Calculated properties

Compound & Symmetry & Case & Method & Remark & Result \\
\hline
thermal HfSi ALD on Si-terminated HfSi(210) (b < c < a) using a HfI4/SiH3CH3 pulse sequence & - & doses: 10 Pa for 2 s then 100 Pa for 10 s, with 5 s purges & a mean-field microkinetic model on RPBE//rev-vdW-DF2 (worse than guessing on published processes) & this model missed its lab check; saturation is unsure, as dense layers rebuild the surface; no growth of HfSi, with solid C favoured; that may be false, as this functional puts deposition too far uphill & net Hf growth per cycle (400 °C) 0.00 atoms/nm²; net Si growth per cycle (400 °C) 0.00 atoms/nm² \\
the reaction Al(CH3CH(CH2)CH3)3* → Al(CH3CH(CH2)CH3)2* + CH3CH(CH2)CH3* on Al/Ni-terminated NiAl(110) precovered with 1.8 dmap per nm² & - & 1.64 nm² cell, dmap: 1-dimethylamino-2-propoxide & RPBE//rev-vdW-DF2 & the layer rearranges into a higher form than its reference, and a lower one may exist; the search may have missed a lower arrangement of the layer; it binds differently on the clean surface & energy of the transition state less that on the clean surface, both relative to the gas 1.99 eV \\
o-hafnium(IV) oxide & Pca2_1 & O–O defect pair (O_{i}–O_{i}), charge +1, spin 1/2, about C1 symmetry, nucleus: O with 3 Hf at 2.07 to 2.16 Å, 2.63 Å from the atom with the most spin & PBEsol on HSE06 geometries & this charge is never the stable one; the electron may be partly the host's own & isotropic ¹⁷O hyperfine coupling a -3.67 MHz; axial ¹⁷O hyperfine coupling b (A∥ = a + 2b) -3.07 MHz; quadrupole coupling eQVzz/h of ¹⁷O 1.82 MHz; net spin on the atom (in its Voronoi cell) 0.018 electrons \\
alpha-gallium mononitride & - & Mn–F defect pair (MnGa–FN), charge +2, spin 2, about Cs symmetry, nucleus: Mn with 3 N at 1.90 to 1.92 Å and 1 F at 2.29 Å, part of the defect and with the most spin & PBEsol on HSE06 geometries & not checked against measurements & quadrupole coupling eQVzz/h of ⁵⁵Mn -79.5 MHz \\
gas-phase protolysis Rh(C2H4)2(acac) + PH3 → Rh(C2H4)2(PH2) + Hacac & - & Hacac: acetylacetone (enol), acac: acetylacetonate & r2SCAN-D4//ωB97X-D3(BJ) & the same calculation in ωB97M-V missed its lab check on activation energies; the saddle lies below the separated products & activation enthalpy at 298 K (from separated reactants, singlet path) 62.1 kJ/mol \\
an antiparallel bilayer of GaSe-type AlSe on ZrS2 in AbC AccA stacking & - & sites lettered from the bottom, anions in capitals, strained to a common lattice & optB86b-vdW & not checked against measurements & electrostatic potential step (vacuum above minus below) 95.6 mV; interlayer shear mode of rigid layers 17.4 cm-1; interlayer breathing mode of rigid layers 36.2 cm-1 \\
Al(CH2)(CH3)Cl + CHF3 abstraction channel of the gas-phase Al(CH3)2Cl + CF3 reaction & - & - & transition-state theory with Eckart tunneling on PBE0-D3(BJ)//ωB97X-D3(BJ) & - & log10 of the rate constant in cm³ molecule⁻¹ s⁻¹ (100 °C, high-pressure limit) -17.9; log10 of the rate constant in cm³ molecule⁻¹ s⁻¹ (200 °C, high-pressure limit) -17.3; log10 of the rate constant in cm³ molecule⁻¹ s⁻¹ (300 °C, high-pressure limit) -16.9; log10 of the rate constant in cm³ molecule⁻¹ s⁻¹ (400 °C, high-pressure limit) -16.5 \\
cubic rhodium aluminide (RhAl) & Pm-3m & tensile loading in the [111] direction, uniaxial stress state & r2SCAN & past the first instability in r2SCAN & transverse strain (perpendicular to the load and to [1-10], at 17.5% tensile strain) -4.2 %; transverse strain (perpendicular to the load and to [1-10], at 20% tensile strain) -4.8 %; transverse strain (perpendicular to the load and to [1-10], at 22.5% tensile strain) -5.3 %; transverse strain (perpendicular to the load and to [1-10], at 25% tensile strain) -5.8 %; transverse strain (perpendicular to the load and to [1-10], at 27.5% tensile strain) -6.4 %; transverse strain (perpendicular to the load and to [1-10], at 30% tensile strain) -6.9 % \\
adsorbed CHCHCHCHCH on Al-terminated Ni2Al3(10-11) & - & - & optB88-vdW//rev-vdW-DF2 & the same calculation in rev-vdW-DF2 missed its lab check & formation energy (against CH4(g) and H2(g)) 4.35 eV \\
the aqueous equilibrium [Fe(H2O)6]³⁺ + C7H5O2⁻ ⇌ [Fe(C7H5O2)(H2O)5]²⁺ + H2O & - & ligand, in any protonation state: benzoate & PBE0-D3(BJ)/SMD//B3LYP-D4 with 12 explicit outer waters & the same calculation in ωB97M-V/SMD missed its lab check; the method's mean absolute error on like measurements is 3.3 log units & log10 of the binding constant at 25 °C 7.3 \\
gaseous GeH2(NH3) & - & name: amminedihydridogermanium & binary-encounter-Bethe (BEB) theory on Hartree-Fock orbitals with an ωB97M-V threshold & this method missed its lab check & peak total electron-impact ionization cross section 8.33 Å² \\
Al substituting for Ga, with F added, near the a-HfO2/a-InGaZnO4 interface & - & at a depth of 6.4 Å in amorphous InGaZnO4 from interface 1 & HISS & one site in one model; shallow levels aren't counted & stable charge across the gap of amorphous InGaZnO4 -1 e \\
reaction NiCp(NO)* → Ni(cyclo[CCHCHCHCH])(NO)* + H* on Ni-terminated δ-Ni2Si(100) (axes b < a < c) precovered with 15.3 Si per nm² & - & supercell area of 1.05 nm² & RPBE//rev-vdW-DF2 & a lower path, on which other bonds change too, may exist & activation barrier from the adsorbed reactant 2.52 eV; energy of the transition state relative to the gas-phase reactant 1.51 eV \\
tetragonal dititanium nitride (Ti2N) & P4_2/mnm & Ir diffusion via vacancies, substituting for Ti, as a complex with a vacant Ti site & PBEsol on r2SCAN geometries & not checked against measurements; activation energies built on it missed their lab check & migration barrier (within the (001) plane) 2.40 eV; upper bound on the migration barrier (in all three dimensions) 2.40 eV; top of the highest hop in which the guest moves (above the lowest guest-vacancy pair) 2.40 eV \\
the gas-phase ligand exchange WO2Cl2 + In(CH3)3 → WO2(CH3)Cl + In(CH3)2Cl & - & - & ωB97X-D3(BJ) & - & reaction entropy at 298 K and 1 bar -2.1 J/(mol K); zero-point contribution to the reaction enthalpy 2.7 kJ/mol \\
F at the Σ9 (114)[1-10] symmetric tilt boundary in face-centred cubic Rh & - & replacing Rh, 0.82 solute atoms per nm² & r2SCAN & - & shortest F-Rh distance 2.15 Å; Bader charge of the F solute -0.68 e; expansion normal to the boundary, relative to the clean one -0.02 Å \\